Computed values

Calculations on Cs2AuBr [P4/mmm] with r2SCAN shifted to the HSE06 gap with spin–orbit coupling yield an optical absorption edge at 1 μm⁻¹ (direct transitions only) of 2.89 eV, a theoretical onset–gap separation (E_onset − E_gap) of 0.26 eV, an optical absorption edge at 10 μm⁻¹ (direct transitions only) of 3.23 eV, an absorption coefficient at 589 nm from direct transitions of 0.00 per μm and an ideal solar cell efficiency for a 0.5 μm thick absorber with direct absorption only of 5.3 %.

Calculations on tetragonal NbV3Mo4 [P4/mmm, #123] with r2SCAN yield a ρλ product along the least favorable axis of 6.71 ×10⁻¹⁶ Ω m².

With r2SCAN, we obtain for cubic LaMgAgGa [F-43m, #216] a mean interband ε″ (800–2500 nm) of 22.

With HSE06, we obtain for monoclinic Ca4HgBr8 [C2/m, #12] a theoretical E_gap of 4.3 eV.

Calculations on tetragonal VCu4Au5 [P4/mmm, #123] with r2SCAN yield a density of states at the Fermi level with spin-orbit coupling of 0.39 per eV per atom.

With HSE06, we obtain for monoclinic AgCdBr4 [P2/m, #10] a theoretical smallest direct gap of 1.07 eV.

With r2SCAN, we obtain for monoclinic KBaRhO3 [C2/m, #12] a b-axis electron effective mass of 6.9 m0 and an effective electron mass at 7° to the ab-plane normal of 21 m0.

With HSE06, we obtain for monoclinic MnZrSe4 [C2/m, #12] a theoretical E_gap of 0.0 eV.

With r2SCAN, we obtain for trigonal TlRaIO6 [P312, #149] a theoretical smallest direct gap of 2.12 eV and a theoretical band gap with SOC of 2.06 eV.

Calculations on tetragonal Sr2La4Mg2RuO12 [I4/mmm, #139] with r2SCAN yield an average Bader volume of Sr of 15.8 Å^3, an average Bader volume of La of 18.4 Å^3, an average Bader volume of Mg of 4.1 Å^3, an average Bader volume of Ru of 10.2 Å^3 and an average Bader volume of O of 13.4 Å^3.

Calculations on InAl(BO3)2 [R-3] with HSE06 yield a theoretical smallest direct gap of 6.06 eV and a theoretical band gap with SOC of 6.01 eV.

With r2SCAN, we obtain for monoclinic Ag2Cu4F9 [C2/c, #15] a heat of formation of -1.5 eV per atom.